Simulation summary

Formula	Space group	Method	Average Ta-site bond length (6 nearest neighbors) [Å]
ScTaFeGe2	C2/m	r2SCAN	2.780
GaTaO4	C2/m	r2SCAN	2.013
TaB2F8	C2/m, No. 12	r²SCAN+D3(BJ)	2.206
TaZrW2C4	P2/m, No. 10	r2SCAN	2.237
Mo3TaSe4Te4	Pm, No. 6	r²SCAN+rVV10	2.670
W2TaSe6	Cm, No. 8	r²SCAN+D3(BJ)	2.572
HfTaS3Se	Cm, No. 8	r²SCAN+D3(BJ)	2.499